DFT results

With r²SCAN, we obtain for F₆LiNiPb (P-31c, No. 163) a calculated gap between filled and empty bands at the mesh's k-points, which can be wider than the band gap (0 if under 0.1 eV) of 0.00 eV. Calculations on BiSb₃SeTe₅ (R3m, No. 160) with PBE+D3(BJ) yield a lattice constant a of 4.261 Å, a lattice constant c of 59.21 Å, a density of 6.910 g/cm³, a mean distance to the nearest neighbour of 3.011 Å, a shortest distance from Sb to its first shell of neighbours of 2.852 Å and a longest distance from Sb to its first shell of neighbours of 3.167 Å. Calculations on ordered Ba₀.₅Ca₀.₅FCl (R-3m, No. 166) with PBE yield a density of 3.189 g/cm³, a mean distance to the nearest neighbour of 2.749 Å, a lattice constant a of 4.180 Å, a lattice constant c of 29.56 Å and a mean distance from the Ca site to its 6 nearest neighbours of 2.515 Å. With LDA, we obtain for As₃Ga₂In₄P₃ (Cm, No. 8) (+3% biaxial strain in the (001) plane) a longest distance from As to its first shell of neighbours of 2.630 Å and a strain normal to the (001) plane of -1.762 %. Calculations on GeO₆SiZr (P2, No. 3) with rigid-ion Morse (force field) yield a lowest optical phonon at the zone centre (negative if imaginary) of -38.95 cm⁻¹. Calculations on MnI2O7 (Cmcm) with PBE+U yield a largest spin moment on one atom of 3.150 μB. With PBE+D3(BJ), we obtain for TaReS2Te2 (P-6m2) a lattice constant a of 3.332 Å, a lattice constant c of 12.46 Å, a density of 9.512 g/cm³ and a mean distance to the nearest neighbour of 2.588 Å. With PBE, we obtain for AlB₄N₅ (R3m, No. 160) a lattice constant a of 2.681 Å, a lattice constant c of 33.03 Å, a density of 3.398 g/cm³ and a mean distance to the nearest neighbour of 1.576 Å.